crystal  case  method  remark  result
(101)-oriented alpha-cristobalite SiO2 with 4.9 Q3 Si-OH surface sites per nm²  band of the Si-O stretch of OH bonded to Si (one mode per cell) at the reacting site after the step O-HfCl3* + MeOH → O-HfCl2(OMe)* + HCl (earlier: HfCl4 binds at O-H and loses Cl as HCl), cell area 1.6 nm²  r2SCAN+rVV10  such values missed their lab check in r2SCAN+rVV10; the product may have lower forms  ν̃_harm 956 cm^-1; harmonic vibrational frequency upon H-to-D isotopic substitution 959 cm^-1
H-terminated Si(100)-(2×1) (one H per dimer atom)  gain peak (mostly the antisymmetric C-H stretch of CH3 bonded to C; the higher in wavenumber of 2 such) in the infrared difference spectrum (after less before, reacting groups only, field normal to the surface, 20 cm-1 line width) of the step Si-H* + Hf(MeCp)2Me(OMe) → Si-Hf(MeCp)2(OMe)* + CH4, cell area 1.2 nm²  r2SCAN+rVV10  the product may have lower forms  ν̃_harm 3107 cm^-1
β-Si3N4(10-10) covered with NH2 (4.5 nm⁻²) and NH (4.5 nm⁻²)  band of the rock of NH2 bonded to Si (4 modes per cell) at the reacting site before the step N-H* + Hf(NMe2)4 → N-Hf(NMe2)3* + HNMe2, cell area 1.3 nm²  PBEsol  such values missed their lab check in r2SCAN+rVV10  intensity-weighted centroid of the harmonic frequencies 926 cm^-1